We ran r2SCAN with spin–orbit coupling on FrV2SbO8 (space group P-3, trigonal) and found that its SOC-induced valence-band spin splitting is 0.00 meV, its valence-band spin-splitting constant is 0.00 eV Å, its spin-orbit-induced spin splitting in the conduction band is 0.00 meV and its spin-splitting parameter α of the conduction band is 0.00 eV Å.
We ran HSE on Fe3Nb(PO4)6 (space group R3, rhombohedral) and found that its computed E_g is 0.0 eV.
When K2AsS3 (space group C2/m, monoclinic) is calculated with r2SCAN+rVV10, the electron m* (∥ b) is 0.96 m_0, the electron effective mass along an axis tilted 12 degrees from [101] is 0.98 m_0 and the electron effective mass along an axis tilted 6 degrees from [10−1] is 2.8 m_0.
When Na2PtH2 (space group I4/mmm, tetragonal) is calculated with HSE, the computed E_g is 0.0 eV.
We ran HSE on C6H16N2O6P2Pb (space group C2/c, monoclinic) and found that its computed direct gap E_g^dir is 5.20 eV, its computed E_g (with SOC) is 4.57 eV and its computed direct band gap with SOC is 4.61 eV.
We ran r2SCAN shifted to the HSE06 gap on TiV2O7 (space group Pa-3, cubic) and found that its direct-transition absorption onset at α = 10 × 10⁴ cm⁻¹ is 3.86 eV, its direct-transition absorption coefficient α(589 nm) is 0.00 per μm and its theoretical maximum power conversion efficiency of a 0.5 μm thick solar cell from direct absorption is 1.0 %.
We ran r2SCAN+U on AgCu2TeO6 (space group C2/c, monoclinic) and found that its Ag 4d orbital occupancy per atom is 9.4, its silver 4d band centre (filled states only, valence band top at zero) is -2.88 eV, its Cu 3d orbital occupancy per atom is 9.2, its copper 3d band centre (filled states only, valence band top at zero) is -3.65 eV, its Te 5s orbital occupancy per atom is 0.8 and its tellurium 5s band centre (filled states only, valence band top at zero) is -10.31 eV.
We ran r2SCAN+U shifted to the HSE06 gap on CePaMoO6 (space group P-31c, trigonal) and found that its long-wavelength refractive index is 2.53, its ε_inf is 6.42, its index of refraction at 589 nm is 1.37, its birefringence Δn at long wavelengths is 0.073, its optical anisotropy Δn (589 nm) is 0.384 and its direct-transition absorption onset at α = 1 × 10⁴ cm⁻¹ is 1.48 eV.
When NH4WCl6 (space group C2/c, monoclinic) is calculated with r2SCAN+U+rVV10, the computed direct gap E_g^dir is 1.38 eV and the computed E_g (with SOC) is 1.31 eV.
When BaGeO3 (space group P-1) is calculated with r2SCAN shifted to the HSE06 gap, the refractive index at 589 nm in a direction 50° from the a axis is 1.71, the refractive index n at 38° from [010] (λ = 589 nm) is 1.72 and the n (λ = 589 nm, E at 35° to c) is 1.74.
We ran r2SCAN+rVV10 on CaAgScTe3 (space group Cmcm) and found that its splitting of the top two valence bands is 0.00 eV.
When Tl2Y2PaSe6 (space group C2/m, monoclinic) is calculated with r2SCAN+rVV10, the formation energy from the elements is -1.6 eV atom⁻¹.
When RuZn3 (space group I4/mmm, tetragonal) is calculated with r²SCAN, the total magnetic moment per atom is 0.1 Bohr magnetons per atom.
When Y2Rh5InGa2 (space group P4/mbm) is calculated with r²SCAN, the real part of the dielectric function at 633 nm is -3.8 and the ε″(633 nm) is 20.
We ran r²SCAN on VGe2 (vanadium digermanide) (space group I4/mmm, tetragonal) and found that its incompressibility is 145 GPa.
When CoNiPt4 (space group P4/mmm, tetragonal) is calculated with r²SCAN, the first-neighbor distance r(Ni–Pt) is 2.60 Å and the first-neighbor distance r(Co–Pt) is 2.63 Å.
We ran r²SCAN on Pd6Al (space group R-3m, rhombohedral) and found that its first-neighbor distance r(Pd–Al) is 2.59 Å and its Pd–Pd nearest-neighbor distance is 2.62 Å.
When SrAg2GaSn (space group I4mm, tetragonal) is calculated with r²SCAN, the unscreened plasma frequency is 5.40 eV, the root-mean-square Fermi velocity is 8.05 ×10⁵ m/s, the product of resistivity and mean free path is 14.7 ×10⁻¹⁶ Ω m², the smallest intraband plasma frequency is 4.85 eV, the largest intraband plasma frequency is 6.36 eV and the resistivity–mean free path product along the best axis is 12.1 ×10⁻¹⁶ Ω m².
When LaPd4Pt2 (space group I4/mmm, tetragonal) is calculated with r²SCAN, the N(E_F) with SOC is 0.68 per eV per atom.
When Co4GeB (space group Pnma) is calculated with r²SCAN, the B 2p orbital occupancy per atom is 2.8 and the barycentre of the filled part of the B 2p band referenced to the Fermi energy is -4.86 eV.
When Cs3Tb2Br9 (space group R-3c, rhombohedral) is calculated with r2SCAN+rVV10, the electron effective mass for density of states calculations is 4.1 m_0, the effective density of states for electrons at T = 300 K is 2.1e+20 per cm³, the splitting between the lowest and second-lowest conduction bands is 0.00 eV, the hole eff. mass is 2.0 m_0, the density-of-states mass m_d* for holes is 1.7 m_0 and the N_v at 300 K is 5.6e+19 per cm³.
When EuTa2O6 (space group P4/mmm, tetragonal) is calculated with r²SCAN, the O 2p orbital occupancy per atom is 4.9 and the barycentre of the filled part of the O 2p band referenced to the Fermi energy is -5.56 eV.
When Ti4Co4Si7 (space group I4/mmm, tetragonal) is calculated with r²SCAN, the DOS(E_F) is 0.42 per eV per atom.
We ran r2SCAN+U on Co2Ta2O7 (space group C2/m, monoclinic) and found that its average partial charge on cobalt by Bader partitioning is 1.46 e, its average partial charge on tantalum by Bader partitioning is 2.93 e and its average partial charge on oxygen by Bader partitioning is -1.25 e.
We ran r2SCAN+rVV10 on Rb2Sc2Bi2S (space group I4/mmm) and found that its formation energy from the elements is -1.1 eV atom⁻¹.
We ran r²SCAN on Nb4SiC3 MAX phase and found that its interband imaginary permittivity ε″ at 3 eV is 14 and its interband imaginary permittivity ε″ at 5 eV is 11.
When AlSnBrCl4 (space group C2/m) is calculated with HSE, the computed direct gap E_g^dir is 4.28 eV, the computed E_g (with SOC) is 4.17 eV and the computed direct band gap with SOC is 4.22 eV.
We ran r2SCAN+rVV10 on Zr3VS8 (space group R-3m) and found that its formation energy from the elements is -1.5 eV atom⁻¹.
When Sr6TiRu2O12 (space group C2/m, monoclinic) is calculated with r²SCAN, the elastic tensor component C46 is 0.0 GPa.
When warwickite-type CoFeO(BO3) is calculated with r2SCAN+U, the V_zz(B) is 2.77 ×10²¹ V/m², the B quadrupolar asymmetry parameter η_Q is 0.27, the B quadrupolar coupling constant C_Q (absolute value) is 2.72 MHz and the highest nuclear quadrupole resonance frequency of boron is 1.38 MHz.
When Ba4CaCu2Cr4F28 (space group C2, monoclinic) is calculated with HSE, the computed direct gap E_g^dir is 1.38 eV.
When Rb2CuBr4 (space group P4/mmm) is calculated with r2SCAN+U+rVV10, the energy above hull (E_hull) is 19 meV per atom and the ρ is 3.65 g/cc.